First-principles data

At the r2SCAN level, Al substituting for Si at the tetragonal MoSi2(110)/N-terminated TiN(111) coincidence interface (interfacial solute density of one atom per 0.71 nm², 4:9 surface cells in coincidence at 0.1°, TiN side strained by 0.9% and 0.6%) (remark: this method missed its lab check; an idealized interface, with no sites tried inside the TiN; the fracture surfaces are metastable) shows a change in Griffith work of interfacial separation per solute atom (Rice-Wang, negative if embrittling), solute on the TiN fracture surface of -0.16 eV and a change in work of separation per unit area, solute on the TiN fracture surface of -0.04 J m⁻².

According to PBEsol, Ta substituting for Si at the (114)[1-10] symmetric tilt grain boundary in C11b WSi2 (one solute atom per 0.82 nm²) (remark: not checked against measurements; the fracture surfaces are metastable) has a change in ideal work of separation per segregant atom, Rice-Wang thermodynamic model, segregant at its most favourable site on either fracture surface (negative if embrittling) of -0.24 eV.

At the PBEsol level, Mo substituting for Si at the tetragonal WSi2(110)/Ti-terminated TiN(111) coincidence interface (interfacial solute density of one atom per 0.71 nm², 4:9 surface cells in coincidence at 0.2°, TiN side strained by 1.2% and 0.4%) (remark: the same calculation in r2SCAN missed its lab check; an idealized interface, with no sites tried inside the TiN; the conductor would break within itself first) shows a change in Griffith work of interfacial separation per solute atom (Rice-Wang, negative if embrittling), solute on the WSi2 fracture surface of -0.91 eV.

At the RPBE level, Zn at the Rh(111)/α-Al2O3(0001) coincidence interface with Al-terminated α-Al2O3 (interfacial solute density of one atom per 0.75 nm², 3:1 surface cells in coincidence at 30°, Al2O3 side strained by -2.2% and -2.2%) (remark: the same calculation in r2SCAN missed its lab check; an idealized interface, with no sites tried inside the Al2O3; the cell's two interfaces act on each other across the thin layer) shows a solute-induced change in the work of separation per solute atom in the Rice-Wang model, solute on the Rh side after fracture (negative = embrittling) of -0.27 eV.

According to RPBE, Ni-site Cu at the (111) twin boundary in NiSi (MnP structure type) (Γ = 1/1.14 atoms/nm²) (remark: not checked against measurements; the cut leaves faces that lie above the crystal's plain ones) has a change in ideal work of separation per segregant atom, Rice-Wang thermodynamic model, segregant at its most favourable site on either fracture surface (negative if embrittling) of -0.44 eV.

At the PBEsol level, Ti substituting for Sc at the coincidence interface of Al3Sc(111) with Ti-terminated TiN(111) (one solute atom per 0.87 nm², matched at 1:4 surface cells, rotated by 0°, TiN strained by -3.4% and -3.4%) (remark: the same calculation in r2SCAN missed its lab check; an idealized interface, with no sites tried inside the TiN; the conductor would break within itself first) shows a change in Griffith work of interfacial separation per solute atom (Rice-Wang, negative if embrittling), solute on the TiN fracture surface of 3.33 eV.

At the r2SCAN level, Cu substituting for Mo at the coincidence interface of tetragonal MoSi2(110) with β-Si3N4(0001) (one solute atom per 0.53 nm², matched at 3:1 surface cells, rotated by 29.9°, Si3N4 strained by 3.1% and 2.8%) (remark: this method missed its lab check; an idealized interface, with no sites tried inside the Si3N4; the fracture surfaces are metastable) shows a change in Griffith work of interfacial separation per solute atom (Rice-Wang, negative if embrittling), solute on the MoSi2 fracture surface of 0.46 eV and a change in work of separation per unit area, solute on the MoSi2 fracture surface of 0.14 J m⁻².

At the RPBE level, Pt at the Σ13 (431)[-111] symmetric tilt grain boundary in bcc Mo (one solute atom per 1.01 nm²) (remark: only its sign in r2SCAN was checked against measurements) shows a change in ideal work of separation per segregant atom, Rice-Wang thermodynamic model, segregant at its most favourable site on either fracture surface (negative if embrittling) of -0.62 eV.

At the PBEsol level, Pd at the Σ11 (113)[1-10] symmetric tilt grain boundary in fcc Ir (one solute atom per 0.86 nm²) (remark: only its sign in r2SCAN was checked against measurements) shows a free-surface minus interface segregation energy per solute atom (Rice-Wang, negative = embrittling), with the solute at its as-cleaved surface site of -0.73 eV.

According to RPBE, the coherent Rh(111)/Ru(0001) interface doped with W (one impurity atom per 0.75 nm², near-coincidence match of 1:1 surface cells, in-plane rotation 0°, misfit accommodated by straining the ruthenium -0.6% and -0.6%) (remark: the same calculation in r2SCAN missed its lab check; an idealized interface, with no sites tried inside the Ru; the conductor would break within itself first) has a solute-induced change in the work of separation per solute atom in the Rice-Wang model, solute on the Rh side after fracture (negative = embrittling) of -0.49 eV.

At the r2SCAN level, Cu at the Rh(111)/β-Si3N4(0001) coincidence interface (interfacial solute density of one atom per 1.56 nm², 25:3 surface cells in coincidence at 30°, Si3N4 side strained by 2% and 2%) (remark: this method missed its lab check; an idealized interface, with no sites tried inside the Si3N4; the host has moments that may be an artifact; the fracture surfaces are metastable; includes a transfer of charge that parted faces wouldn't have) shows a change in Griffith work of interfacial separation per solute atom (Rice-Wang, negative if embrittling), solute on the Si3N4 fracture surface of 0.71 eV and a change in work of separation per unit area, solute on the Si3N4 fracture surface of 0.07 J m⁻².

At the RPBE level, interstitial N at the coincidence interface of C54 TiSi2(001) with N-terminated wurtzite AlN(000-1) (interfacial area of 0.79 nm² per solute, 4:9 surface-cell matching, rotated 0.1°, strains of 2.5% and 1.9% applied to AlN, a the shortest and c the longest lattice axis) (remark: the same calculation in r2SCAN missed its lab check; an idealized interface, with no sites tried inside the AlN; on the faces it's nearly two separate defects; the fracture surfaces are metastable; may depend strongly on the coverage; the conductor would break within itself first; includes a transfer of charge that parted faces wouldn't have) shows a change in Griffith work of interfacial separation per solute atom (Rice-Wang, negative if embrittling), solute on the AlN fracture surface of 0.22 eV.

According to PBEsol, F-segregated Cu(111)/3C-SiC(-1-1-1) coincidence interface, C-terminated (interfacial solute density of one atom per 0.72 nm², 13:9 surface cells in coincidence at 13.9°, SiC side strained by -1.4% and -1.4%) (remark: the same calculation in r2SCAN missed its lab check; an idealized interface, with no sites tried inside the SiC; includes a transfer of charge that parted faces wouldn't have) has a change in Griffith work of interfacial separation per solute atom (Rice-Wang, negative if embrittling), solute on the SiC fracture surface of -2.47 eV.

According to r2SCAN, S at the (10-13)[1-210] symmetric tilt grain boundary in hcp Ru (one solute atom per 0.67 nm²) (remark: only its sign was checked against measurements; the host has moments that may be an artifact) has a free-surface minus interface segregation energy per solute atom (Rice-Wang, negative = embrittling), with the solute at its as-cleaved surface site of -2.50 eV and a change in ideal work of separation per area, solute remaining where cleavage leaves it of -0.60 J m⁻².

At the RPBE level, Ag at the coincidence interface of Ru(0001) with β-Si3N4(0001) (one solute atom per 1.58 nm², matched at 25:3 surface cells, rotated by 30°, Si3N4 strained by 2.6% and 2.6%) (remark: the same calculation in r2SCAN missed its lab check; an idealized interface, with no sites tried inside the Si3N4; the fracture surfaces are metastable; includes a transfer of charge that parted faces wouldn't have) shows a change in Griffith work of interfacial separation per solute atom (Rice-Wang, negative if embrittling), solute on the Si3N4 fracture surface of 0.20 eV.

According to r2SCAN, Al-site Ag at the [1-10] symmetric tilt Σ3 (111) grain boundary in CsCl-type IrAl (Γ = 1/0.62 atoms/nm²) (remark: not checked against measurements; the fracture surfaces are metastable) has a change in ideal work of separation per segregant atom, Rice-Wang thermodynamic model, segregant at its most favourable site on either fracture surface (negative if embrittling) of 0.06 eV, a solute-induced change in work of separation, with the solute at its most stable site on either fracture surface of 0.02 J m⁻² and a surface binding energy of the solute with respect to a substitutional site in bulk IrAl, most stable site on either fracture surface, negative for binding of -0.47 eV.

According to PBEsol, gold at the commensurate interface between Cu(111) and the Ta-terminated (0001) surface of trigonal Ta2N (interfacial solute density of one atom per 0.72 nm², 13:9 surface cells in coincidence at 13.9°, Ta2N side strained by -1.2% and -1.2%) (remark: the same calculation in r2SCAN missed its lab check; an idealized interface, with no sites tried inside the Ta2N; the conductor would break within itself first) has a solute-induced change in the work of separation per solute atom in the Rice-Wang model, solute on the Cu side after fracture (negative = embrittling) of -0.41 eV.

According to RPBE, Cl at the coincidence interface of Cu(111) with O-terminated α-Al2O3(0001) (one solute atom per 0.72 nm², matched at 13:4 surface cells, rotated by 13.9°, Al2O3 strained by -4.2% and -4.2%) (remark: the same calculation in r2SCAN missed its lab check; an idealized interface, with no sites tried inside the Al2O3; the host has moments that may be an artifact; the conductor would break within itself first; the fracture surfaces are metastable; the bare oxygen-rich face may have a lower form) has a solute-induced change in the work of separation per solute atom in the Rice-Wang model, solute on the Cu side after fracture (negative = embrittling) of -3.04 eV.

At the rev-vdW-DF2 level, the Cu(111)/double-layer graphene coincidence interface containing Pt (interfacial area of 0.66 nm² per solute, 12:13 surface-cell matching, rotated 16.1°, strains of -1.5% and -1.5% applied to the graphene) (remark: the same calculation in r2SCAN missed its lab check; an idealized interface, with no sites tried inside the graphene) shows a Rice-Wang strengthening potency per solute atom for solute remaining on graphene after fracture (negative for an embrittler) of 4.67 eV.

At the PBEsol level, Cl at the coincidence-site interface formed by joining Cu(111) to W(110) (one impurity atom per 1.11 nm², near-coincidence match of 10:8 surface cells, in-plane rotation 5.3°, misfit accommodated by straining the tungsten -0.3% and -2.3%) (remark: the same calculation in r2SCAN missed its lab check; an idealized interface, with no sites tried inside the W; the conductor would break within itself first) shows a solute-induced change in the work of separation per solute atom in the Rice-Wang model, solute on the Cu side after fracture (negative = embrittling) of -3.31 eV.

At the r2SCAN level, W segregant at the N-terminated Ir(111)/WC-type TaN(0001) coincidence interface (interfacial solute density of one atom per 1.02 nm², 16:13 surface cells in coincidence at 13.9°, TaN side strained by 2.7% and 2.7%) (remark: this method missed its lab check; an idealized interface, with no sites tried inside the TaN; the fracture surfaces are metastable) shows a change in Griffith work of interfacial separation per solute atom (Rice-Wang, negative if embrittling), solute on the TaN fracture surface of 1.41 eV and a change in work of separation per unit area, solute on the TaN fracture surface of 0.22 J m⁻².

At the r2SCAN level, Co replacing Al at the Σ7 (321) symmetric tilt boundary about [-111] in CsCl-type NiAl (Γ = 1/0.92 atoms/nm²) (remark: not checked against measurements) shows a change in ideal work of separation per segregant atom, Rice-Wang thermodynamic model, segregant at its most favourable site on either fracture surface (negative if embrittling) of 0.29 eV, a solute-induced change in work of separation, with the solute at its most stable site on either fracture surface of 0.05 J m⁻² and a surface binding energy of the solute with respect to a substitutional site in bulk NiAl, most stable site on either fracture surface, negative for binding of 0.00 eV.

At the r²SCAN+rVV10 level, interfacial Mn replacing Sc in the CSL-matched interface of Al3Sc(111) with a two-layer graphene stack (interfacial area of 0.87 nm² per solute, 3:16 surface-cell matching, rotated 30°, strains of 1.8% and 1.8% applied to the graphene) (remark: the same calculation in r2SCAN missed its lab check; an idealized interface, with no sites tried inside the graphene) shows a change in Griffith work of interfacial separation per solute atom (Rice-Wang, negative if embrittling), solute on the Al3Sc fracture surface of 0.00 eV and a change in work of separation per unit area, solute on the Al3Sc fracture surface of 0.00 J m⁻².

At the RPBE level, N interstitial at the coincidence-site interface between θ-CuAl2(001) (Al-terminated) and WC-type TaN(0001) (Ta-terminated) (interfacial solute density of one atom per 1.08 nm², 3:15 surface cells in coincidence at 15°, TaN side strained by 0.1% and -3.7%) (remark: the same calculation in r2SCAN missed its lab check; an idealized interface, with no sites tried inside the TaN; the conductor would break within itself first; the fracture surfaces are metastable) shows a change in Griffith work of interfacial separation per solute atom (Rice-Wang, negative if embrittling), solute on the TaN fracture surface of -1.01 eV.

At the RPBE level, P substituted for Mo at the coincidence interface of tetragonal MoSi2(110) and the O-terminated α-quartz SiO2(0001) surface (interfacial solute density of one atom per 1.59 nm², 9:7 surface cells in coincidence at 19°, SiO2 side strained by 4.4% and 4%) (remark: the same calculation in r2SCAN missed its lab check; an idealized interface, with no sites tried inside the SiO2; the partner has distorted; the conductor would break within itself first; the fracture surfaces are metastable; the bare oxygen-rich face may have a lower form) shows a change in Griffith work of interfacial separation per solute atom (Rice-Wang, negative if embrittling), solute on the MoSi2 fracture surface of -0.71 eV.

According to r2SCAN, the fcc Cu Σ17(410)[001] STGB with a solute Ru atom (Γ = 1/0.79 atoms/nm²) (remark: only its sign was checked against measurements) has a change in ideal work of separation per segregant atom, Rice-Wang thermodynamic model, segregant at its most favourable site on either fracture surface (negative if embrittling) of 0.25 eV and a solute-induced change in work of separation, with the solute at its most stable site on either fracture surface of 0.05 J m⁻².

At the RPBE level, Cu at the Ir(111)/β-Si3N4(0001) coincidence interface (interfacial solute density of one atom per 1.60 nm², 25:3 surface cells in coincidence at 30°, Si3N4 side strained by 3.2% and 3.2%) (remark: the same calculation in r2SCAN missed its lab check; an idealized interface, with no sites tried inside the Si3N4; the fracture surfaces are metastable; includes a transfer of charge that parted faces wouldn't have) shows a change in Griffith work of interfacial separation per solute atom (Rice-Wang, negative if embrittling), solute on the Si3N4 fracture surface of 1.00 eV.

According to r2SCAN, interstitial nitrogen at the coincidence-lattice interface between Si-terminated CoSi2(111) and Si-terminated 3C-SiC(111) (interfacial solute density of one atom per 1.10 nm², 9:13 surface cells in coincidence at 13.9°, SiC side strained by 1.5% and 1.5%) (remark: this method missed its lab check; an idealized interface, with no sites tried inside the SiC) has a change in Griffith work of interfacial separation per solute atom (Rice-Wang, negative if embrittling), solute on the CoSi2 fracture surface of 0.56 eV and a change in work of separation per unit area, solute on the CoSi2 fracture surface of 0.08 J m⁻².

According to r2SCAN, Ti on the Si site at the Σ11 (113)[1-10] symmetric tilt grain boundary in fluorite NiSi2 (Γ = 1/0.72 atoms/nm²) (remark: not checked against measurements; the cut leaves faces that lie above the crystal's plain ones) has a change in ideal work of separation per segregant atom, Rice-Wang thermodynamic model, segregant at its most favourable site on either fracture surface (negative if embrittling) of 1.26 eV, a solute-induced change in work of separation, with the solute at its most stable site on either fracture surface of 0.28 J m⁻² and a surface binding energy of the solute with respect to a substitutional site in bulk NiSi2, most stable site on either fracture surface, negative for binding of -0.07 eV.

At the PBEsol level, Os at the Cu(111)/β-Si3N4(0001) coincidence interface (interfacial solute density of one atom per 0.50 nm², 9:1 surface cells in coincidence at 0°, Si3N4 side strained by -0.3% and -0.3%) (remark: the same calculation in r2SCAN missed its lab check; an idealized interface, with no sites tried inside the Si3N4; the conductor would break within itself first; the fracture surfaces are metastable) shows a solute-induced change in the work of separation per solute atom in the Rice-Wang model, solute on the Cu side after fracture (negative = embrittling) of 0.47 eV.

According to RPBE, hydrogen segregated at the Ru(0001)∥O-terminated α-quartz SiO2(0001) coincidence interface (interfacial solute density of one atom per 0.82 nm², 13:4 surface cells in coincidence at 13.9°, SiO2 side strained by -0.9% and -0.9%) (remark: the same calculation in r2SCAN missed its lab check; an idealized interface, with no sites tried inside the SiO2; includes a shift of the silica, which depends on the coverage; the fracture surfaces are metastable; the bare oxygen-rich face may have a lower form) has a solute-induced change in the work of separation per solute atom in the Rice-Wang model, solute on the Ru side after fracture (negative = embrittling) of 0.32 eV.

According to r2SCAN, B at the Σ13 (431)[-111] STGB in bcc W (Γ = 1/1.02 atoms/nm²) (remark: only its sign was checked against measurements) has a free-surface minus interface segregation energy per solute atom (Rice-Wang, negative = embrittling), with the solute at its as-cleaved surface site of 0.65 eV and a change in ideal work of separation per area, solute remaining where cleavage leaves it of 0.10 J m⁻².